DFT results

According to OFR2, a Ga substitutional on Nb in A15 Nb3Te (substitution level 1/24) (remark: doubtful: it includes the strain energy of another functional's geometry) has an energy of substitution of 1.45 eV.
According to r2SCAN+D3(BJ), a neutral Cs vacancy in Cs2NbOCl5 in #107 (36-atom simulation cell) has a M_tot per cell of 1 μB and a maximum local spin moment of 0.221 μB.
According to r²SCAN, MgSc5Ni6 in #71 has a density of 5.434 g cm⁻³, an average nearest-neighbor distance ⟨dNN⟩ of 2.680 angstrom, a lattice parameter a of 4.430 angstrom, a length of lattice vector b of 6.252 angstrom, a cell parameter along the c axis of 13.27 angstrom and a mean separation ⟨d⟩ between nickel and its 14 closest neighbors of 2.890 angstrom.
At the r²SCAN level, cesium tetrachloromanganate(II) in #12 shows a calculated maximum bandgap in the neighbourhood of the Fermi energy of 3.700 eV and a calculated electronic gap between occupied and empty levels of 3.700 eV.
According to PBEsol, Ti4ZnN3 in P63/mmc has an enthalpy of formation of -1.55 eV atom⁻¹.
At the WC level, a neutral K vacancy in rock-salt KCl in Fm-3m (32-atom cell) shows a M_tot per cell of 0.997 μB and a maximum local spin moment of 0.107 μB.
According to HSE06, a Zr substitutional on Hf in Hf2Ti2Al3 in #65 (substitution level 1/8) has an energy of substitution of -0.07 eV.
At the r²SCAN level, the HfNi3Ge2 (10-10) surface in #194 (d_slab = 7.0 Å) shows a calculated bandgap of 0.00 eV.